Simulation summary

r²SCAN run on amorphous oxide of Ga and Zn in the atomic ratio 2:1, O atom (bonded to 1 Ga and 2 Zn; 2.77 Å from the defect) at an O vacancy with one H 3.5 Å away (charge -1; as H on metal; the missing O was bonded to 2 Ga and 1 Zn; the metals nearest to the vacant site are Ga at 1.3 Å, Ga at 1.8 Å, Zn at 2.1 Å, Ga at 3.2 Å and Ga at 3.5 Å) (remark: such values missed their lab check; a learned potential made the glass; metals trap two of the electrons) finished: quadrupole coupling C_Q of ¹⁷O = 6.82 MHz, field-gradient asymmetry η = 0.38
r²SCAN run on amorphous oxide of In and Ga in the atomic ratio 2:1, O atom (bonded to 4 In at 2.13 to 2.45 Å), defect-free, melt-quenched sample 7 (remark: such values missed their lab check; a learned potential made the glass) finished: quadrupole coupling C_Q of ¹⁷O = 1.53 MHz, field-gradient asymmetry η = 0.39
r²SCAN run on amorphous InGaZnO4, O atom (bonded to 2 In, 1 Ga and 1 Zn; 3.52 Å from the defect) at an O vacancy holding one H (charge -1; as H on metal; the missing O was bonded to 1 Ga and 3 Zn; nearest metals Zn at 1.6 Å, Zn at 1.8 Å, Ga at 1.9 Å, Zn at 2.0 Å and In at 3.4 Å) (remark: such values missed their lab check; a learned potential made the glass; metals trap two of the electrons, and in HSE06 such forms are almost never as stable as charge +1) finished: quadrupole coupling C_Q of ¹⁷O = 2.98 MHz, field-gradient asymmetry η = 0.27
LAK on r2SCAN geometries run on amorphous oxide of Ga and Zn in the atomic ratio 1:1, O atom (bonded to 2 Ga and 1 Zn; 3.56 Å from the defect) at an O vacancy (charge +2; the missing O was bonded to 4 Zn; nearest metals Zn at 2.3 Å, Zn at 2.5 Å, Zn at 2.7 Å, Zn at 2.7 Å and Ga at 3.3 Å) (remark: such values missed their lab check; a learned potential made the glass) finished: quadrupole coupling C_Q of ¹⁷O = 5.25 MHz